Compound & Symmetry & Method & ρλ along the worst axis [×10⁻¹⁶ Ω m²] \\
\hline
GdCoAl5 & #123 & r²SCAN & 47.9 \\